Computed values

When Ca2ScRh7P3 in I-4m2 is calculated with r2SCAN meta-GGA, the absorption cross section per unit volume of a small sphere in water from 400 to 700 nm is 18 μm²/μm³ and the absorption cross section per unit volume of a small sphere in water from 700 to 1350 nm is 4.9 μm²/μm³.